Computed values

We ran PBE0-D3(BJ) on the gas-phase reaction SnCl4 + HF → SnFCl3 + HCl (remark: not checked against measurements) and found that its ΔH_rxn at 298 K is 35.5 kJ/mol and its ΔS of reaction at T = 298 K and p = 1 bar is 15 J/(mol K). We ran ωB97M-V//ωB97X-D3(BJ) on the vapor-phase ligand metathesis of SiH3N(CH3)2 with BH3 giving SiH4 and BH2N(CH3)2 (remark: not checked against measurements) and found that its Δ_rH(298 K) is -123.4 kJ/mol, its reaction Gibbs free energy (T = 100 °C, p = 1 bar) is -115.7 kJ/mol, its reaction Gibbs free energy (T = 200 °C, p = 1 bar) is -113.6 kJ/mol, its reaction Gibbs free energy (T = 300 °C, p = 1 bar) is -111.5 kJ/mol and its reaction Gibbs free energy (T = 400 °C, p = 1 bar) is -109.3 kJ/mol. We ran CCSD(T)//PBE0-D3(BJ) on the gas-phase reaction CH3CHNCH3 → CH3CHN + CH3 and found that its Δ_rH(298 K) is 307.1 kJ/mol. We ran optB88-vdW//PBE0-D3(BJ) on the gas-phase reaction WOF4 → WF4 + O (remark: not checked against measurements) and found that its Δ_rH(298 K) is 733.2 kJ/mol. We ran r2SCAN-D4//ωB97X-D3(BJ) on the vapor-phase ligand metathesis of GaF3 with AlI3 giving GaF2I and AlFI2 (remark: not checked against measurements) and found that its Δ_rH(298 K) is -85.7 kJ/mol. We ran ωB97M-V//ωB97X-D3(BJ) on the gas-phase reaction WCl5 + Si(NH2)4 → W(NH2)Cl4 + SiCl(NH2)3 (second reactant: a molecular model of an amino group; surface modeled: silicon nitride) (remark: not checked against measurements; strong spin-orbit coupling is left out) and found that its Δ_rH(298 K) is -68.8 kJ/mol, its reaction Gibbs free energy (T = 100 °C, p = 1 bar) is -77.1 kJ/mol, its reaction Gibbs free energy (T = 200 °C, p = 1 bar) is -79.5 kJ/mol, its reaction Gibbs free energy (T = 300 °C, p = 1 bar) is -82.0 kJ/mol and its reaction Gibbs free energy (T = 400 °C, p = 1 bar) is -84.5 kJ/mol. We ran r2SCAN-D4//ωB97X-D3(BJ) on the gas-phase reaction Hf(CH3O)(MeCp)2(CH3) + B(OH)(OSiH3)2 → Hf(OB(OSiH3)2)(CH3O)(MeCp)(CH3) + MeCpH (second reactant: a molecular model of boron's hydroxyl; surface modeled: silica; MeCpH: 1-methylcyclopentadiene) (remark: not checked against measurements) and found that its Δ_rH(298 K) is -19.3 kJ/mol. We ran r2SCAN-D4//ωB97X-D3(BJ) on the gas-phase ligand exchange ZrF4 + Al(C2H5)3 → Zr(C2H5)F3 + Al(C2H5)2F (remark: not checked against measurements) and found that its Δ_rH(298 K) is 15.9 kJ/mol. We ran ωB97M-V//PBE0-D3(BJ) on the gas-phase reaction MoO2F2 + SiH4 → MoO2HF + SiH3F (remark: not checked against measurements) and found that its ΔH_rxn at 298 K is 3.7 kJ/mol, its free energy change ΔG for the reaction at 298 K, 1 bar is -2 kJ/mol, its free energy change ΔG for the reaction at 500 K, 1 bar is -7 kJ/mol and its free energy change ΔG for the reaction at 700 K, 1 bar is -10 kJ/mol. We ran ωB97M(2)//PBE0-D3(BJ) on the gas-phase reaction Al(N(CH3)2)2(CH3O) → Al(N(CH3)2)(CH3N)(CH3O) + CH3 (remark: not checked against measurements) and found that its Δ_rH(298 K) is 370.1 kJ/mol. When the gas-phase reaction AlCl2(NEt2) → AlHCl2 + EtN=CHMe is calculated with ωB97M-V//PBE0-D3(BJ) (remark: not checked against measurements), the ΔH_rxn at 298 K is 161.6 kJ/mol, the free energy change ΔG for the reaction at 298 K, 1 bar is 108 kJ/mol, the free energy change ΔG for the reaction at 500 K, 1 bar is 68 kJ/mol and the free energy change ΔG for the reaction at 700 K, 1 bar is 29 kJ/mol. When the gas-phase reaction GaH2(OtBu) → GaH + tBuOH is calculated with ωB97M-V//PBE0-D3(BJ) (remark: not checked against measurements), the ΔH_rxn at 298 K is 119.5 kJ/mol, the free energy change ΔG for the reaction at 298 K, 1 bar is 76 kJ/mol, the free energy change ΔG for the reaction at 500 K, 1 bar is 47 kJ/mol and the free energy change ΔG for the reaction at 700 K, 1 bar is 17 kJ/mol. When the gas-phase reaction WF6 + SiH(OSiH3)3 → W(Si(OSiH3)3)F5 + HF (second reactant: a molecular model of a hydride; surface modeled: silica) is calculated with PW6B95-D3(BJ)//ωB97X-D3(BJ) (remark: not checked against measurements), the Δ_rH(298 K) is 138.8 kJ/mol. When the gas-phase reaction BHI2 → BHI + I is calculated with RPBE//PBE0-D3(BJ) (remark: not checked against measurements), the Δ_rH(298 K) is 314.9 kJ/mol. When the gas-phase reaction Al(C2H5)2Cl → Al(C2H5)Cl + C2H5 is calculated with r2SCAN-D4//PBE0-D3(BJ) (remark: not checked against measurements), the Δ_rH(298 K) is 290.4 kJ/mol. We ran r2SCAN-D4//ωB97X-D3(BJ) on the gas-phase protolysis Pt(CH3)2(cod) + HCl → Pt(CH3)(cod)Cl + CH4 (cod: 1,5-cyclooctadiene) (remark: the same calculation in ωB97M-V missed its lab check on transition metals' reaction enthalpies) and found that its Δ_rH(298 K) is -126.7 kJ/mol. When Al(CH3)2Cl + SiCl2 → Al(SiCl2CH3)(CH3)Cl (insertion, gas phase) is calculated with ωB97M-V//ωB97X-D3(BJ), the Δ_rH(298 K) is -135.7 kJ/mol, the reaction Gibbs free energy (T = 100 °C, p = 1 bar) is -77.2 kJ/mol, the reaction Gibbs free energy (T = 200 °C, p = 1 bar) is -60.7 kJ/mol, the reaction Gibbs free energy (T = 300 °C, p = 1 bar) is -44.3 kJ/mol and the reaction Gibbs free energy (T = 400 °C, p = 1 bar) is -28.0 kJ/mol. We ran PBE0-D3(BJ) on the gas-phase reaction MoCl4(thf)2 + SiH4 → MoHCl3(thf)2 + SiH3Cl (thf: tetrahydrofuran) (remark: not checked against measurements) and found that its ΔH_rxn at 298 K is 41.2 kJ/mol and its ΔS of reaction at T = 298 K and p = 1 bar is 39 J/(mol K). We ran PW6B95-D3(BJ)//ωB97X-D3(BJ) on the vapor-phase oxidative addition (OA) step Ru(CO)4 + SiH2Cl2 → RuH(SiHCl2)(CO)4 (remark: the same calculation in ωB97M-V missed its lab check on transition metals' reaction enthalpies) and found that its Δ_rH(298 K) is -138.2 kJ/mol. When the gas-phase reaction HfCp2Cl2 + SiH3OH → Hf(OSiH3)CpCl2 + CpH (second reactant: a molecular model of a lone silanol, in its smallest model; surface modeled: silica) is calculated with ωB97M-V//ωB97X-D3(BJ) (remark: not checked against measurements), the Δ_rH(298 K) is -13.5 kJ/mol, the reaction Gibbs free energy (T = 100 °C, p = 1 bar) is -25.6 kJ/mol, the reaction Gibbs free energy (T = 200 °C, p = 1 bar) is -27.7 kJ/mol, the reaction Gibbs free energy (T = 300 °C, p = 1 bar) is -29.6 kJ/mol and the reaction Gibbs free energy (T = 400 °C, p = 1 bar) is -31.3 kJ/mol. We ran ωB97M-V//ωB97X-D3(BJ) on the gas-phase reaction HfCp2Cl2 + Si(OH)3(Si(OH)3) → Hf(Si(OH)3)Cp2Cl + SiCl(OH)3 (second reactant: a molecular model of an oxygen vacancy, which is an Si-Si bond; surface modeled: silica) (remark: not checked against measurements) and found that its Δ_rH(298 K) is 36.9 kJ/mol, its reaction Gibbs free energy (T = 100 °C, p = 1 bar) is 36.5 kJ/mol, its reaction Gibbs free energy (T = 200 °C, p = 1 bar) is 36.7 kJ/mol, its reaction Gibbs free energy (T = 300 °C, p = 1 bar) is 36.9 kJ/mol and its reaction Gibbs free energy (T = 400 °C, p = 1 bar) is 37.1 kJ/mol. We ran RPBE//PBE0-D3(BJ) on the gas-phase reaction Ta(CH3O)5 → TaH(CH3O)4 + HCHO (remark: not checked against measurements) and found that its Δ_rH(298 K) is 168.1 kJ/mol. When RhCl(CO)2 + HCOOH → Rh(HCOO)(CO)2 + HCl (gas-phase protonolysis) is calculated with ωB97M-V//ωB97X-D3(BJ) (remark: this method missed its lab check on transition metals' reaction enthalpies), the Δ_rH(298 K) is -33.6 kJ/mol, the reaction Gibbs free energy (T = 100 °C, p = 1 bar) is -17.8 kJ/mol, the reaction Gibbs free energy (T = 200 °C, p = 1 bar) is -13.8 kJ/mol, the reaction Gibbs free energy (T = 300 °C, p = 1 bar) is -9.9 kJ/mol and the reaction Gibbs free energy (T = 400 °C, p = 1 bar) is -6.2 kJ/mol. When the gas-phase reaction Al(CH3CH(CH3)O)Cl2 → AlHCl2 + CH3C(CH3)O is calculated with PBE0-D3(BJ) (remark: not checked against measurements), the Δ_rH(298 K) is 177.7 kJ/mol and the molar reaction entropy at 298 K, 1 bar is 177 J/(mol K). We ran ωB97M-V//PBE0-D3(BJ) on the gas-phase reaction SiH2Cl2 + H2O → SiH2Cl(OH) + HCl and found that its ΔH_rxn at 298 K is -8.3 kJ/mol, its free energy change ΔG for the reaction at 298 K, 1 bar is -10 kJ/mol, its free energy change ΔG for the reaction at 500 K, 1 bar is -12 kJ/mol and its free energy change ΔG for the reaction at 700 K, 1 bar is -13 kJ/mol. When the silylation channel of the gas-phase MoO2Cl2 + Si2H6 reaction leading to MoO2(SiH3)Cl + SiH3Cl is calculated with PW6B95-D3(BJ)//ωB97X-D3(BJ) (remark: not checked against measurements; a species has a lower, rearranged form), the Δ_rH(298 K) is 22.8 kJ/mol. We ran ωB97M-V//PBE0-D3(BJ) on the gas-phase reaction Hf(OEt)4 + NH3 → Hf(NH2)(OEt)3 + EtOH (remark: not checked against measurements) and found that its ΔH_rxn at 298 K is 71.9 kJ/mol, its free energy change ΔG for the reaction at 298 K, 1 bar is 67 kJ/mol, its free energy change ΔG for the reaction at 500 K, 1 bar is 61 kJ/mol and its free energy change ΔG for the reaction at 700 K, 1 bar is 54 kJ/mol. When TiCl4 + HCOOH → Ti(HCOO)Cl3 + HCl (gas-phase protonolysis) is calculated with CCSD(T)//ωB97X-D3(BJ) (remark: the same calculation in ωB97M-V missed its lab check on transition metals' reaction enthalpies), the Δ_rH(298 K) is 16.0 kJ/mol. When the gas-phase reaction Al(CH3CH(CH2)CH3)2Br → Al(CH3CH(CH2)CH3)(CH3CHCH2)Br + CH3 is calculated with RPBE//PBE0-D3(BJ) (remark: not checked against measurements), the Δ_rH(298 K) is 272.2 kJ/mol. When the gas-phase reaction Ga(nPr)Cl2 → GaHCl2 + propene is calculated with PBE0-D3(BJ) (remark: not checked against measurements), the ΔH_rxn at 298 K is 128.9 kJ/mol and the ΔS of reaction at T = 298 K and p = 1 bar is 158 J/(mol K). When the gas-phase reaction InI3 + NH3 → InI2(NH2) + HI is calculated with ωB97M-V//PBE0-D3(BJ) (remark: not checked against measurements), the ΔH_rxn at 298 K is 122.0 kJ/mol, the free energy change ΔG for the reaction at 298 K, 1 bar is 117 kJ/mol, the free energy change ΔG for the reaction at 500 K, 1 bar is 112 kJ/mol and the free energy change ΔG for the reaction at 700 K, 1 bar is 106 kJ/mol. When the gas-phase reaction Si(CH3)3(OC(CH3)(CHC(CH3)(O))) → Si(CH3)3(OC(CH3)(CHCO)) + CH3 is calculated with r2SCAN+rVV10//PBE0-D3(BJ), the Δ_rH(298 K) is 324.7 kJ/mol.